Computed values

1. rutile GeO2, N–N defect pair (N_{O}–N_{O}), charge -1, spin 1/2, about C1 symmetry, nucleus: Ge with 2 N at 1.83 to 1.91 Å and 4 O at 1.89 to 2.00 Å, 1.91 Å from the atom with the most spin: HSE06 nuclear quadrupole coupling constant C_Q of ⁷³Ge -33.5 MHz, asymmetry parameter of the electric-field-gradient (EFG) tensor 0.44, atomic spin population (Voronoi partitioning) -0.010 electrons, s contribution to the site's PAW-sphere spin magnetisation -0.005 electrons, atomic p spin population ρ_p (PAW sphere) -0.011 electrons, integrated d spin density inside the atomic PAW sphere 0.001 electrons